r²SCAN predicts that an O atom (bonded to 1 Ga and 3 Zn; 3.69 Å from the defect) at interstitial H (charge -1; as H on metal; nearest metals Ga at 1.5 Å, Ga at 2.8 Å, Zn at 3.0 Å, Ga at 3.1 Å and Zn at 3.7 Å) in a-InGaZnO4 at a low density of 5.24 g/cm³ (remark: such values missed their lab check; a learned potential made the glass; usually not the lowest form at this charge) has a NQCC C_Q for ¹⁷O of 2.44 MHz and an electric field gradient asymmetry parameter of 0.61.